Computed values

Within r2SCAN+rVV10, a full inhibitor layer of thiophene (bound by thiophene → C4H4S*) on bare Mo(110) surface (2.6 molecules per nm² in a 1.54 nm² surface cell) (remark: a denser layer of further products may form) is found to have a diameter of the widest opening once the most weakly held molecule is removed of 5.4 Å, a fraction of the surface covered by the molecules' van der Waals spheres of 0.85, a diameter of the widest opening of 1.5 Å and a mean height of the molecules' top atoms above the surface of 3.0 Å. Within ωB97M-V//r2SCAN+rVV10, ZrCl4 adsorbate on Si–CH3-functionalized α-cristobalite SiO2(101) (Si–CH3: 4.9 nm⁻²) (coverage 0.61 × 10¹⁴ cm⁻², molecular state) (remark: not checked against measurements) is found to have an adsorption energy (negative if bound) of -0.36 eV. An unsupported (111) film with a thickness of 1.53 nm, made of cobalt disilicide (No. 225) (15-atomic-layer slab, both surfaces Si-terminated, unrelaxed spacing of 0.77 Å to the subsurface Co layer, T = 300 K, transport along [10-1]) was studied in DFT (r2SCAN) (remark: not checked against measurements), where its ballistic conductance per width equals 15.6 G₀/nm, its ballistic conductance per cross-sectional area equals 0.790 ×10¹⁵ S/m², its ratio to the bulk's ballistic conductance per area equals 0.990 and its ratio to the bulk's conductivity (at the same constant relaxation time) equals 0.813. the gas-phase protolysis TiCl4 + N2H4 → Ti(NH2NH)Cl3 + HCl was studied in ωB97M-V//ωB97X-D3(BJ) (remark: this method missed its lab check on transition metals' reaction enthalpies), where its reaction enthalpy at 298 K equals -4.0 kJ/mol, its Gibbs energy of reaction at 100 °C and 1 bar equals -2.6 kJ/mol, its Gibbs energy of reaction at 200 °C and 1 bar equals -2.4 kJ/mol, its Gibbs energy of reaction at 300 °C and 1 bar equals -2.5 kJ/mol and its Gibbs energy of reaction at 400 °C and 1 bar equals -2.8 kJ/mol. C substituting for Pd in an off-center position in PdAl (No. 198) was studied in DFT (r2SCAN) (remark: not checked against measurements), where its formation energy relative to that of C's most stable site (extreme Pd-rich limit, where a native defect costs no energy) equals 1.96 eV, its formation energy relative to that of C's most stable site (extreme Al-rich limit, where a native defect costs no energy) equals 0.38 eV and its formation energy relative to that of C's most stable site (chemical potentials midway between their two extremes) equals 1.17 eV. Within r2SCAN+rVV10, oxygen-deficient tetragonal Hf0.25Zr0.75O2 (P42/nmc), 1.56% of O sites vacant with no charge compensation (fully relaxed Zr24Hf8O63 supercell, one special quasi-random structure) is found to have a mean Bader charge of Hf of 2.74 e, a mean Bader charge of Zr of 2.65 e and a mean Bader charge of O of -1.36 e. Within r2SCAN-D4//ωB97X-D3(BJ), the gas-phase dissociative ionization e⁻ + RhCp(C2Me2)(CO) → RhCp(C2Me2) + CO⁺ + 2 e⁻ (C2Me2: 2-butyne) (remark: not checked against measurements) is found to have a thermochemical threshold energy at 0 K of 15.34 eV. The tin-silicon pair (Sn(Hf)–Si(Hf)) in m-hafnium(IV) oxide (charge +1, C1 symmetry, local vibrational mode: the 3rd highest of 3, mainly a stretch of O-Si) was studied in DFT (r2SCAN) (remark: may lie within the host's longitudinal optical band), where its share of the mode's kinetic energy (on an O 1.66 Å from the defect's Si) equals 0.56, its share of the mode's kinetic energy (on the defect's Si) equals 0.20, its share of the mode's kinetic energy (on an O 1.68 Å from the defect's Si) equals 0.10 and its share of the mode's kinetic energy (on an O 1.64 Å from the defect's Si) equals 0.05. An O atom (bonded to 1 In and 3 Zn; 2.84 Å from the defect) at an O vacancy (charge 0; the missing O was bonded to 1 In, 1 Ga and 1 Zn; nearest metals Zn at 2.2 Å, In at 2.2 Å, Ga at 2.6 Å, Zn at 3.2 Å and Zn at 3.3 Å) in amorphous InGaZnO4 of low density (5.53 g/cm³) was studied in DFT (r2SCAN) (remark: such values missed their lab check; a learned potential made the glass; it may ionize in a larger cell), where its quadrupole coupling C_Q of ¹⁷O equals 2.94 MHz and its field-gradient asymmetry η equals 0.86. A gallium-site vacancy in gallium monoarsenide (net magnetization 2 μB (q = -1), 1 μB (q = -2)) was studied in HISS (remark: such values missed their lab check), where its vertical emission energy if radiative (electron capture at charge -1) equals 0.72 eV, its vertical photoionization energy (electron release from charge -2) equals 1.25 eV, its vertical emission energy if radiative (hole capture at charge -2) equals 0.47 eV and its vertical photoionization energy (hole release from charge -1) equals 1.00 eV. Within DFT (r2SCAN), an In atom (neighbours O at 2.09, 2.12, 2.17, 2.18, 2.19 and 2.26 Å; nearest metal Ga at 2.87 Å; 2.56 Å from the defect) at interstitial H (charge +1; as a hydroxyl; nearest metals In at 2.6 Å, In at 2.6 Å, In at 2.9 Å, In at 3.2 Å and Ga at 3.4 Å) in amorphous InGaO_x (In/Ga = 2/1) (remark: not checked against measurements; a learned potential made the glass; without the cell's charged background, about 0.2 eV higher per unit of positive charge; with the core hole its sign may differ) is found to have an initial-state In 1s binding-energy shift (relative to its element's mean in the defect-free film) of -0.27 eV and an initial-state In 1s binding-energy shift (relative to the same atom without the defect) of 0.31 eV. Within transition-state theory with Eckart tunneling on ωB97M-V//ωB97X-D3(BJ), the gas-phase ligand exchange Ru(C2H5)Cp(CO)2 + Al(CH3)3 → Ru(CH3)Cp(CO)2 + Al(C2H5)(CH3)2 (remark: not checked against measurements; a lower saddle may exist) is found to have a log10 of the reaction probability per collision (100 °C, high-pressure limit) of -26.1, a log10 of the reaction probability per collision (200 °C, high-pressure limit) of -22.0, a log10 of the reaction probability per collision (300 °C, high-pressure limit) of -19.3 and a log10 of the reaction probability per collision (400 °C, high-pressure limit) of -17.4.